orthorhombic Ti2In (No. 63) by r2SCAN → calculated band gap Eg 0.00 eV
orthorhombic Zr2InAl (No. 65) by MACE-MPA-0 (machine-learned potential) → enthalpy of formation -0.36 eV/atom
tetragonal Nb4FeCu (No. 127), 2/2 superlattice by r2SCAN → DOS near EF (about ±0.4 eV) 1.069 states/eV per atom
trigonal Cs3Rb3TeSe5 (No. 157), 1/1 superlattice by LDA → electron effective mass 0.18 m_0